Computed values

With PBE, we obtain for PdSeS(100) (Pca21) (d_slab = 8.7 Å) an E_vac − EF of 4.69 eV.

Calculations on zinc-blende CdO(110) (d_slab = 14.6 Å) with PBE yield an EA of 5.31 eV.

With PBE, we obtain for a (010) slab of Ta2O5 (tantalum oxide) (Cmmm) (d_slab = 12.9 Å) a valence band maximum below the vacuum level of 5.55 eV.

With LDA, we obtain for V_{Si}^{×} (next to 1 Co and 3 Ni) in CoNi3Si8 (cobalt nickel silicide) (Pmmm) (24-atom supercell) a mean density of states in a window of roughly ±0.4 eV centred on EF of 0.256 states/eV per atom.

Calculations on TaNbAsP(100) (Imm2) (d_slab = 10.0 Å) with SevenNet-0 (machine-learned potential) yield a surface energy per unit area of 1.83 J m⁻².

Calculations on LuSc2TaO7 (C2221) with PBEsol (remark: doubtful) yield a hole eff. mass (directional harmonic avg.) of 1.711 m0.

Calculations on Sb substituting for Te in a sheet of MoTe2 (12.5% Sb) with PBE (remark: doubtful: the moment doesn't fit the electron count, so bands are partly filled on this k-mesh) yield a total magnetic moment per cell of 0.750 μB and a largest local magnetic moment (spin contribution) of 0.137 μB.

Calculations on YHg intermetallic (Pm-3m) with r2SCAN yield a mean density of states in a window of roughly ±0.2 eV centred on EF of 0.762 states/eV per atom and a mean Fermi velocity ⟨vF⟩ of 4.829 10⁵ m/s.

With PBE+rVV10L, we obtain for Si(001) (Ia-3) (H-terminated 13.3 Å slab) (remark: doubtful: it includes the strain energy of another functional's geometry) a surface energy γ relative to the bulk crystal and gas-phase H2 of 0.244 J m⁻².

With HSE06, we obtain for As_{S} in zinc-blende BeS (F-43m) (dopant: As, 6.25%) (remark: doubtful) a total magnetic moment per cell of 1 μB.

Calculations on V_{Al}^{×} (site 2 of 5) in Al5P2As3 (Cm) (30-atom host supercell, chemical potentials taken from the elemental phases) with SevenNet-l3i5 (machine-learned potential) yield a formation enthalpy of 2.73 eV.

Calculations on a 2D sheet of Ga2SeS (R3m) (number of layers: 1) with PBE+D3 (remark: doubtful) yield a valence band maximum below the vacuum level of 5.99 eV.

Calculations on N_{S} (site 3 of 5) in Cd4HgS5 (cadmium mercury sulfide) (Cm) (site fraction 1/15) with PBE (remark: doubtful) yield a total magnetic moment per cell of 0.318 μB and a largest local magnetic moment (spin contribution) of 0.052 μB.

With PBEsol, we obtain for N_{O} (3-fold site) in MgTiO3 (magnesium titanium oxide) (C2/m) (site fraction 1/18) a total magnetic moment per cell of 0.999 μB and a largest local magnetic moment (spin contribution) of 0.494 μB.

With PBE, we obtain for a (100) slab of PtNiAl2 intermetallic (P21) (d_slab = 9.5 Å) an E_vac − EF of 4.50 eV.

Calculations on Hf2ZrSnO8 (hafnium zirconium tin oxide) (Immm) with PBEsol yield a volume per atom of 12.4 Å^3/atom.

With WC, we obtain for a (10-10) slab of WVN2 (tungsten vanadium nitride) (P-3m1) (d_slab = 9.7 Å) a mean density of states in a window of roughly ±0.2 eV centred on EF of 0.489 states/eV per atom.

With LDA, we obtain for L21 Co2ZnGe(110) (d_slab = 8.0 Å) an E_vac − EF of 5.05 eV.

Calculations on Te_{Se}^{×} (next to 3 W) in WMoSe2Te2 (P3m1) (24-atom supercell) with HSE06@PBE yield a calculated widest DOS gap near the Fermi level EF of 1.095 eV and a calculated HOMO-LUMO gap of 1.095 eV.

Calculations on HfTiO4 (P2/c) with LDA yield a volume per atom of 12.3 Å^3/atom.

Calculations on GaAlNP(11-20) (P3m1) (d_slab = 7.0 Å) with PBE yield an avg. NN distance rNN of 1.995 Å, a slab thickness between the outermost nuclei of 6.421 Å and a shortest interatomic distance of 1.832 Å.

Calculations on H_{i}^{×} in ScF3 (scandium fluoride) (Pm-3m) (32-atom supercell) with vdW-DF-cx yield a total magnetic moment per cell of 1 μB and a largest local magnetic moment (spin contribution) of 0.915 μB.

With SevenNet-0+D3(BJ) (machine-learned potential), we obtain for Y2InCu3O6 (yttrium indium copper oxide) (C2/m) an enthalpy of formation of -1.97 eV atom⁻¹.

With r²SCAN+rVV10, we obtain for VCl3 (vanadium chloride) (R-3) a total magnetic moment per atom of 0.50 Bohr magnetons per atom.

With PBE+D3(BJ), we obtain for a (010) slab of AgCuS2 (silver copper sulfide) (P21/c) (d_slab = 4.8 Å) an E_vac − EF of 5.80 eV.

Calculations on Cl_{Se} (site 1 of 5) in W4S3Se5 (P3m1) (dopant: Cl, 6.67%) with PBE+D3(BJ) (remark: doubtful) yield a total magnetic moment per cell of 0.163 μB and a largest local magnetic moment (spin contribution) of 0.026 μB.

Calculations on a neutral Ga interstitial in InGa2P2Bi (P3m1) (24-atom cell, from the pure elements) with PBEsol yield a formation enthalpy of 1.39 eV.

Calculations on InGa4As5 (indium gallium arsenide) (Imm2) with LDA yield an enthalpy of formation of -0.30 eV atom⁻¹.

With r2SCAN, we obtain for a (010) slab of TiCoNi2Al2 intermetallic (Amm2) (d_slab = 4.0 Å) a mean density of states in a window of roughly ±0.2 eV centred on EF of 0.689 states/eV per atom.

With PET-MAD-S 1.6 (machine-learned potential), we obtain for W2Si3Ge (Amm2) a volume per atom of 13.8 Å^3/atom.

With PBE+D3(BJ), we obtain for a neutral Se vacancy in Se (P3121) (27-atom cell) a mean outward NN displacement Δr around the defect of -0.118 Å and a greatest distance moved by any host atom of 0.154 Å.

Calculations on V substituting for Se in glaserite-type K3NaSe2O8 (P-3m1) (1 in 6) with PBEsol yield a substitutional energy of -3.54 eV.